Computed values

PBEsol predicts that ZrB2 [P6/mmm, no. 191] (at the lattice parameters of TaB2) has a bulk elastic modulus of 377 GPa. When unstrained ZrB2 (P6/mmm) is measured, the bulk modulus is 218 GPa.

PBE+D3(BJ) gives Ti2S3Se [P3m1] (on the lattice of Hf2S3Se) a bulk elastic modulus of 13 GPa.

PET-MAD-S 1.6 (machine-learned potential) predicts that Pb3C2Ge [I-4m2, no. 119] has a bulk elastic modulus of 63 GPa.

SevenNet-0 (machine-learned potential) gives LuLa3O6 [R-3, no. 148] a bulk elastic modulus of 118 GPa.